Calculated properties

[HSE06] Cu3I2Br (Imm2): theoretical least direct gap = 2.45 eV